Computed values

Calculations on rhombohedral LaCuO₃ (R-3c, rhombohedral) (+0.5% biaxial strain in the (0001) plane) with DFT (r2SCAN) yield a density of states within about 0.2 eV of the Fermi level of 0.260 states/eV per atom, an energy relative to the unstrained cell of 0.419 meV/atom and a mean in-plane stress, positive in tension of 1.407 GPa.
With DFT (LDA), we obtain for MgNi2Al (P63/mmc) a volume of 13.2 Å³/atom.
With DFT (PBEsol), we obtain for YCr2Ga2 (I4/mmm) a density of states within about 0.2 eV of the Fermi level of 0.620 states/eV per atom and a largest spin moment on one atom of 2.381 μB.
Calculations on hexagonal TiNiGe (P-62m, hexagonal) (at 20 GPa) with DFT (r2SCAN) yield a change in volume of -9.043 %.
Calculations on Sc2AsSb (Imma) with rMS-RPBEl yield a calculated band gap of 0.00 eV.
Calculations on monoclinic Ba₃IrO₆ (C2/m, monoclinic) with hybrid DFT (HSE06) yield a largest spin moment on one atom of 1.721 μB.
Calculations on Te (Pm-3m) with HSE03 yield a calculated band gap of 0.00 eV. In the lab, Te (P3121) shows a band gap of 0.32 eV (300 K, direct).
Calculations on orthorhombic PdNiPtSi₂ (Pmc2₁, orthorhombic) (-1.2% biaxial strain in the (100) plane) with DFT (r2SCAN) yield a density of states within about 0.2 eV of the Fermi level of 0.134 states/eV per atom, an energy relative to the unstrained cell of 2.031 meV/atom and a mean in-plane stress, positive in tension of -2.034 GPa.